{"formula": "InMe3 adsorbed on dried amorphous SiO2, with strained, exposed Si and 1.4 free OH per nm²", "case": "intact molecule, surface coverage 0.69 nm^-2", "xc": "rev-vdW-DF2//r2SCAN+rVV10", "remark": "the same calculation in r2SCAN+rVV10 missed its lab check; one small patch, and a learned potential made the glass; the surface is metastable, as it has a lower form; at best metastable, as a reacted form is lower in r2SCAN+rVV10", "adsorption energy E_ads (negative = exothermic) [eV]": -0.71}
{"formula": "imidazole adsorbed on Mo(110), with half a layer of O in threefold hollows (2×1)", "case": "intact molecule, surface coverage 0.89 nm^-2", "xc": "vdW-DF2", "remark": "not checked against measurements; at best metastable, as a reacted form is lower in r2SCAN+rVV10", "adsorption energy E_ads (negative = exothermic) [eV]": -0.94}
{"formula": "tBuNH2 adsorbed on bare Co(0001)", "case": "intact molecule, surface coverage 1.19 nm^-2", "xc": "vdW-DF2", "remark": "the same calculation in r2SCAN+rVV10 missed its lab check", "adsorption energy E_ads (negative = exothermic) [eV]": -0.79}
{"formula": "SiHCl₃ adsorbate on an unpassivated Si₀.₅Ge₀.₅(100) substrate, p(2×2) buckled-dimer reconstruction", "case": "intact molecule, surface coverage 0.82 nm^-2", "xc": "RPBE-D3//r2SCAN+rVV10", "remark": "the same calculation in r2SCAN+rVV10 missed its lab check; one random arrangement of the alloy; at best metastable, as a reacted form is lower in r2SCAN+rVV10", "adsorption energy E_ads (negative = exothermic) [eV]": -0.35}
{"formula": "HNMe2 adsorbed on hydroxylated monoclinic HfO2(-111), with 2.3 terminal OH and 2.3 bridging OH per nm²", "case": "coverage 0.76 per nm², intact", "xc": "ωB97M-V//r2SCAN+rVV10", "remark": "not checked against measurements", "adsorption energy E_ads (negative = exothermic) [eV]": -1.59}
{"formula": "atomic O adsorbed on amorphous Si2N2O with 1.7 NH2, 3.4 OH and 3.4 NH per nm²", "case": "adsorbate surface density 0.85 × 10¹⁸ m⁻²", "xc": "HSE06-D3//r2SCAN+rVV10", "remark": "not checked against measurements; one small patch, and a learned potential made the glass; the surface is metastable, as it has a lower form; a bond of the surface opens", "adsorption energy E_ads (negative = exothermic) [eV]": -3.29, "adsorption energy relative to ½ O₂ [eV]": -0.57}
{"formula": "CH₃CHCH₂ on Ru(10-11)", "xc": "optB88-vdW//rev-vdW-DF2", "remark": "the same calculation in rev-vdW-DF2 missed its lab check", "E_ads (negative if bound) [eV]": -1.52, "ΔE_form (ref. CH₄(g) and H₂(g)) [eV]": 1.28}
{"formula": "HBr adsorbed on fluorinated α-Al2O3(0001), with 15.3 bridging F per nm²", "case": "coverage 0.73 per nm², intact", "xc": "r2SCAN+rVV10", "remark": "not checked against measurements", "adsorption energy E_ads (negative = exothermic) [eV]": -0.16}
{"formula": "H2O adsorbed on GaN(10-10), with one F on each top Ga and one H on each top N", "case": "coverage 1.01 per nm², intact", "xc": "HSE06-D3//r2SCAN+rVV10", "remark": "not checked against measurements", "adsorption energy E_ads (negative = exothermic) [eV]": -0.68}
{"formula": "AlH2F adsorbed on Al-terminated γ-TiAl(110)", "xc": "r2SCAN+rVV10//rev-vdW-DF2", "remark": "the same calculation in rev-vdW-DF2 missed its lab check; a bond is so stretched that an adsorbate may be little more than its pieces; the slab's lower magnetic state isn't used", "E_ads (negative if bound) [eV]": -2.28, "formation energy relative to Al(s), HF(g) and H₂(g) [eV]": -2.61}
{"formula": "CH₃NH₂ adsorbate on a Ni/Si-terminated NiSi(010) slab (bulk axes b < a < c)", "xc": "RPBE//rev-vdW-DF2", "remark": "the same calculation in rev-vdW-DF2 missed its lab check", "E_ads (negative if bound) [eV]": -0.75, "formation energy relative to CH₄(g), NH₃(g) and H₂(g) [eV]": 0.41}
{"formula": "AsH₃ at the mono-H-terminated Si(111) surface, one H per topmost Si", "case": "intact molecule, surface coverage 0.87 nm^-2", "xc": "r2SCAN+rVV10", "remark": "not checked against measurements", "adsorption energy E_ads (negative = exothermic) [eV]": -0.13}
{"formula": "tBuNH2 adsorbed on bare NiAl(110)", "case": "coverage 1.08 per nm², intact", "xc": "vdW-DF2", "remark": "the same calculation in r2SCAN+rVV10 missed its lab check", "adsorption energy E_ads (negative = exothermic) [eV]": -0.82}
{"formula": "Cu(hfac)(vtms) adsorbed on Al-terminated θ-CuAl2(001) precovered with 21.9 Cu per nm²", "case": "1.83 nm² cell, hfac: hexafluoroacetylacetonate, vtms: vinyltrimethylsilane, SiC5H12", "xc": "RPBE//rev-vdW-DF2", "remark": "the same calculation in rev-vdW-DF2 missed its lab check on clean surfaces; the surface itself rearranges; the layer rearranges into a lower form than its reference; it may split as it lands; the layer is metastable", "E_ads (negative if bound) [eV]": 0.24}
{"formula": "SiMe3(NHSiMe3) adsorbed on bare InP(110)", "case": "intact molecule, surface coverage 0.68 nm^-2", "xc": "ωB97M-V//r2SCAN+rVV10", "remark": "the same calculation in r2SCAN+rVV10 missed its lab check", "adsorption energy E_ads (negative = exothermic) [eV]": -1.21}
{"formula": "CH₃CH(CH₃)CH₃ adsorbed on CoAl(110) exposing both Al and Co atoms", "xc": "r2SCAN+rVV10//rev-vdW-DF2", "remark": "the same calculation in rev-vdW-DF2 missed its lab check; the slab's lower magnetic state isn't used", "E_ads (negative if bound) [eV]": -0.54, "ΔE_form (ref. CH₄(g) and H₂(g)) [eV]": 1.61}